Task: estimate the LDA result for a neutral Pt vacancy in trigonal ZrPtS3Se (P3m1) (24-atom cell).
Answer: calculated energy gap between occupied and unoccupied states 0.076 eV

Task: estimate the PBEsol result for the (110) facet of monoclinic Y3CoTe (P21/m) (10.4 Å film).
Answer: average DOS within approximately ±0.2 eV of the Fermi level 1.004 states/eV per atom

Task: estimate the TM result for substitutional Cd on the Pd site (site 3 of 3) in monoclinic FePd3 (C2/m) (1 in 24).
Answer: average DOS within approximately ±0.4 eV of the Fermi level 0.794 states/eV per atom, spin polarisation of the electronic states near the Fermi level -45.97 %, total spin magnetic moment of the cell 33.36 Bohr magnetons and maximum site-projected spin moment 3.335 Bohr magnetons

Q: What does HSE06 give for a slab model of the (100) surface of MnCoSn4 (about 10 Å thick, with Al for the outermost Sn)?
A: The calculated band-gap energy is 0.0 eV.